Simulation summary

Calculations on Zr2S3Se (C2/m) with r2SCAN+D3(BJ)-ATM yield an E_f of -1.80 eV/atom.